Computed values

With r2SCAN+D4, we obtain for a (001)-oriented surface of ThNI (thorium nitride iodide) (space group P4/nmm, tetragonal) an ionization potential of 6.19 eV.

With r2SCAN+rVV10, we obtain for a (001)-oriented surface of tetragonal bismuth oxychloride (space group P4/nmm, tetragonal) an ionization potential of 7.77 eV.